DFT results

Crystal; Symmetry; Theory; Vertical energy spacing from the valence band edge to the next band below [eV]; Minimum energy separation to the next conduction band for states near the CBM [eV]; Closest approach in energy of the top valence band to the next lower band around the VBM [eV]
Ba2Mn2SbPF2; P4mm, tetragonal; r2SCAN meta-GGA; 0.00; 0.00; 0.00